Calculated properties

Q: What does rev-vdW-DF2//r2SCAN+rVV10 give for the removal of one surface atom as NH3(g) on GaN(0001) surface precovered with 3/4 ML OH and 1/4 ML H2O atop Ga, with 7.6 HCl per nm² then adsorbed (in-plane supercell area: 1.05 nm2) (remark: not checked against measurements; a rebuilt layer, which a real surface needn't reach; an upper bound; the polar slab has an unscreened field; the starting surface has a lower form)?
A: The removal energy (at the easiest site found, with any ligands taken from the surface) is 1.48 eV.

Task: estimate the r2SCAN-D4//ωB97X-D3(BJ) result for the gas-phase dissociative electron attachment e⁻ + AlEt2Cl → AlEtCl⁻ + C2H5 (remark: not checked against measurements).
Answer: thermochemical threshold energy at 0 K 1.61 eV

Q: What does r2SCAN + T-matrix and Boltzmann transport give for a Cr-for-B substitution in cubic BP (q = +1, S = 2/2, without phonon–carrier scattering, n_def = 1×10²⁰ cm⁻³) (remark: this method missed its lab check on dopants that give free carriers; leaves out scattering by the defect's spin or reorientation)?
A: The lattice thermal conductivity at 300 K (free paths limited by boundaries to 20 nm) is 25.4 W/(m K), the lattice thermal conductivity at 300 K (free paths limited by boundaries to 100 nm) is 52.7 W/(m K) and the lattice thermal conductivity at 300 K (free paths limited by boundaries to 1000 nm) is 84.3 W/(m K).

Q: What does harmonic transition-state theory on optB88-vdW//rev-vdW-DF2 give for loss of one Br atom from adsorbed SiBr2I to the surface, forming SiBrI* and Br*, on Si-terminated Mo5Si3(110) (remark: the same calculation in rev-vdW-DF2 missed its lab check on barriers; the saddle has no imaginary mode on a rigid slab)?
A: The log10 of the forward rate constant in s⁻¹ (200 °C) is 9.0, the log10 of the forward rate constant in s⁻¹ (300 °C) is 9.6, the log10 of the forward rate constant in s⁻¹ (400 °C) is 10.0 and the log10 of the backward rate constant in s⁻¹ (300 °C, per site at unit coverages) is 1.4.

Q: What does r2SCAN meta-GGA give for a Ru vacancy in a stack of amorphous SiO2 between Ru(0001) electrodes with 1.1 more O per nm² (4.2 Å inside the electrode from interface 1, at a site bonded to 12 Ru, 10.5×10¹³ per cm²) (remark: one site in one model; not checked against measurements)?
A: The formation energy at the electrode's Fermi level (against hcp Ru) is 2.75 eV.

Task: estimate the ωB97X-D3(BJ) result for the transition state of the gas-phase ligand exchange Ir(acac)(CO)2 + BH3 → IrH(CO)2 + BH2OC(CH3)(CHC(CH3)(O)) (singlet path, step 1 of 2; acac: acetylacetonate).
Answer: B-O distance (bond that the reaction forms) 1.63 Å and B-O Mayer bond order (bond that the reaction forms) 0.53

Task: estimate the HSE06 hybrid DFT result for a W-for-Al substitution in α-Al2O3 (uncharged, 3 unpaired e⁻).
Answer: distance from W to O (the 3 nearest O) 2.03 Å, stretching force constant between W and O (the 3 nearest O) 14.7 eV/Å², distance from W to O (the 4th to 6th nearest O) 2.08 Å and stretching force constant between W and O (the 4th to 6th nearest O) 11.1 eV/Å²

Q: What does r2SCAN-D4//ωB97X-D3(BJ) give for gaseous InMe2Cl (name: chlorodimethylindium) (remark: not checked against measurements)?
A: The vertical ionization energy is 9.26 eV, the adiabatic ionization energy is 8.69 eV, the adiabatic electron affinity is 0.92 eV and the anion vertical detachment energy is 1.76 eV.

Task: estimate the transition-state theory on rev-vdW-DF2//r2SCAN+rVV10 result for the reaction O-Hf(NEt2)3* + H2S → O-Hf(NEt2)2(SH)* + HNEt2 (co-reactant's ligand exchange; following O-H* + Hf(NEt2)4 → O-Hf(NEt2)3* + HNEt2; the grafted Hf is bonded to one O and one OH of the surface) on SiO2(101) surface (α-cristobalite) bearing 4.9 OH/nm² as single silanols (1.63 nm² simulation cell) (remark: r2SCAN+rVV10 missed its lab check on barriers; a higher saddle may lie on the way; a lower path may exist).
Answer: log10 of the rate constant of crossing the barrier in s⁻¹ (from the adsorbed state, 300 °C) 5.8 and log10 of the rate constant of crossing the barrier in s⁻¹ (from the adsorbed state, 400 °C) 6.9

Q: What does DFT (PBEsol) give for polar orthorhombic (Pca21) ZrO2 with Mg on 3.12% of the cation sites and compensating vacancies on 1.56% of the O sites ((111) film at -2% biaxial strain, one quasi-random Zr31MgO63 cell, single domain, axis 1 the long one and 3 along the polarization as counted from fluorite) (remark: not checked against measurements)?
A: The piezoelectric constant e33 is -1.94 C/m², the piezoelectric constant e31 is -1.05 C/m², the piezoelectric constant e32 is -1.88 C/m², the piezoelectric constant e15 is -0.18 C/m² and the piezoelectric constant e24 is 0.78 C/m².

Task: estimate the HSE06 ΔSCF on r2SCAN geometries result for a random atom in a-InGaZnO4 (cooling rate 270 K/ps) (pristine structure) (remark: not checked against measurements; a learned potential made the glass).
Answer: core-level O 1s binding-energy shift (relative to its element's mean in the defect-free film, mean over the 8 sites where it's bonded to 2 In and 1 Ga) -0.06 eV, core-level O 1s binding-energy shift (relative to its element's mean in the defect-free film, mean over the 3 sites where it's bonded to 2 In, 1 Ga and 1 Zn) 0.22 eV, core-level O 1s binding-energy shift (relative to its element's mean in the defect-free film, mean over the 3 sites where it's bonded to 2 In and 2 Zn) 0.28 eV, core-level O 1s binding-energy shift (relative to its element's mean in the defect-free film, mean over the 5 sites where it's bonded to 3 In and 1 Zn) -0.09 eV, core-level O 1s binding-energy shift (relative to its element's mean in the defect-free film, mean over the 5 sites where it's bonded to 1 In and 2 Ga) 0.45 eV and core-level O 1s binding-energy shift (relative to its element's mean in the defect-free film, mean over the 6 sites where it's bonded to 1 In, 1 Ga and 1 Zn) -0.05 eV

Task: estimate the ωB97X-D3(BJ) result for TaI5 + SiH4 → Ta(SiH3)I4 + HI (silylation, gas phase).
Answer: Ta-I distance (reacting bond in the first reactant) 2.61 Å, Ta-I Mayer bond order (reacting bond in the first reactant) 1.26, Hirshfeld charge on the Ta in the first reactant 0.34 e, H-Si distance (reacting bond in the second reactant) 1.48 Å and H-Si Mayer bond order (reacting bond in the second reactant) 0.96

Task: estimate the r2SCAN+rVV10 result for the etch step F2(g) → F (on a further Si) + F (on the site's neighbour Si and the site's own Sn), with the surface's Si-Sn (the named bond) parted (the first reaction of F2 near the Sn-Si back bond of (*Si)2SnF2; once the site has reacted with 1 F2; Sn in place of the reacting Si atom) on Si(100)-(2×1), with one F on each dimer atom (1.18 nm² cell) (remark: the saddle may be that of another motion; so low a frequency is only rough).
Answer: lower bound on the transition state's imaginary frequency 37 cm-1

Q: What does r2SCAN meta-GGA give for antipolar orthorhombic (Pbca) HfO2 with Sr on 6.25% of the cation sites and compensating vacancies on 3.12% of the O sites, with the dopants filling adjacent cation planes in turn, normal to the polar phase's b axis (fully relaxed Hf30Sr2O62 supercell) (remark: not checked against measurements)?
A: The shortest edge of the pseudocubic cell is 5.020 Å, the middle edge of the pseudocubic cell is 5.119 Å and the longest edge of the pseudocubic cell is 5.267 Å.

Task: estimate the LAK on r2SCAN geometries result for a Zn atom (bonded to 4 O; 3.02 Å from the defect) at interstitial H (charge -1; as H on metal; nearest metals Zn at 1.7 Å, Zn at 1.7 Å, Ga at 2.8 Å, Zn at 3.0 Å and In at 3.1 Å) in amorphous mixed oxide of indium, gallium and zinc in the atomic proportions 5:1:6 (remark: such values missed their lab check; a learned potential made the glass; usually not the lowest form at this charge).
Answer: quadrupole coupling C_Q of ⁶⁷Zn 34.8 MHz

Task: estimate the B2GP-PLYP-D3(BJ)//ωB97X-D3(BJ) result for the neutral Cl loss channel in DEA to gaseous SnCl4(PH3) leaving SnCl3(PH3)⁻ as a loosely bound complex (remark: not checked against measurements).
Answer: thermochemical threshold energy at 0 K -0.66 eV

Task: estimate the r2SCAN+rVV10 result for butylphosphonic acid adsorbed on O-covered TiN(111) (1 ML O in the sites the next N layer would occupy), 1/3 of the O carrying H (0.93 nm² periodic slab model).
Answer: change in the cell's dipole moment on adsorption (positive if its positive end points outward) -0.06 e Å, change in work function on adsorption 0.12 eV, zero-point correction to the adsorption energy 0.01 eV and harmonic entropy of adsorption (250 °C, 1 bar) -224 J/(mol K)

Q: What does a mean-field microkinetic model on rev-vdW-DF2 (worse than guessing on published processes) give for thermal ALD of Ni2Si on Ni-terminated δ-Ni2Si(100) (axes b < a < c) from NiCp(NO), then Si2H6 (doses: 10 Pa for 2 s then 100 Pa for 10 s, with 5 s purges) (remark: this model missed its lab check; the precursor already loosens a ligand as it lands; the model has no sink for the precursor's carbon, so any that stays limits growth; saturation is unsure, as dense layers rebuild the surface; self-limited growth, off the film's composition, with solid Si3N4 favoured)?
A: The net Ni growth per cycle (100 °C) is 1.8 atoms/nm² and the net Si growth per cycle (100 °C) is 3.6 atoms/nm².

Q: What does scalar-relativistic r2SCAN give for the isolated neutral In–Lu diatomic system (for the lowest-energy unrestricted determinant found)?
A: The net number of unpaired spins (1.5 Å apart) is 2, the net number of unpaired spins (1.6 Å apart) is 2, the net number of unpaired spins (1.8 Å apart) is 2, the net number of unpaired spins (2 Å apart) is 2, the net number of unpaired spins (2.2 Å apart) is 2 and the net number of unpaired spins (2.4 Å apart) is 2.

Task: estimate the r2SCAN-D4//ωB97X-D3(BJ) result for the splitting of a free CoFCl molecule into neutral CoF and Cl fragments (remark: not checked against measurements; a ground state's spin is unsure).
Answer: bond dissociation energy at 0 K 4.33 eV

Q: What does scalar-relativistic Hartree-Fock give for the isolated neutral In–Os diatomic system (lowest-lying state found, measured from the free-atom dissociation limit) (remark: not checked against measurements)?
A: The interaction energy (0.4 Å apart) is 8220.8 eV, the interaction energy (0.45 Å apart) is 5689.9 eV, the interaction energy (0.5 Å apart) is 4062.4 eV, the interaction energy (0.6 Å apart) is 2225.3 eV, the interaction energy (0.7 Å apart) is 1277.7 eV and the interaction energy (0.8 Å apart) is 750.3 eV.

Task: estimate the r2SCAN+rVV10 result for a rutile TiO2 supercell (12 formula units) containing 1 oxygen vacancy and 2 Al substituting for Ti (most stable configuration found, fully relaxed, Pm symmetry, ideal rutile axes, a ≤ b) (remark: not checked against measurements).
Answer: lattice constant a 4.557 Å, lattice constant b 4.557 Å, lattice constant c 2.944 Å, volume per formula unit 30.56 Å³ and largest deviation of a cell angle from 90° 1.3 degrees

Task: estimate the a collision-limit estimate on r2SCAN-D4//PBE0-D3(BJ) result for the gas-phase reaction SbMe2(NHtBu) → SbMe2 + NHtBu (remark: not checked against measurements).
Answer: log10 of an upper bound on the high-pressure rate constant in s⁻¹ (200 °C) -5.6, log10 of an upper bound on the high-pressure rate constant in s⁻¹ (300 °C) -1.2 and log10 of an upper bound on the high-pressure rate constant in s⁻¹ (400 °C) 1.9

Task: estimate the PBEsol on r2SCAN geometries result for Cu diffusion via vacancies in cubic NiAl [Pm-3m] (substitutional on the Al site, paired with V_Al) (remark: not checked against measurements; activation energies built on it missed their lab check).
Answer: migration barrier (in all three dimensions) 2.47 eV and top of the highest hop in which the guest moves (above the lowest guest-vacancy pair) 2.47 eV